| Formula | Symmetry | Theory | Volume [Å³/atom] |
|---|---|---|---|
| NiO2 | R-3m | r2SCAN+rVV10 | 9.7 |
| Na4P2S6 | C2/m, No. 12 | r2SCANh | 22.7 |
| LuThO2N | P3m1, No. 156 | HSE06 | 14.9 |
| Na4FeO2F3 | P3m1, No. 156 | r2SCAN+U | 11.3 |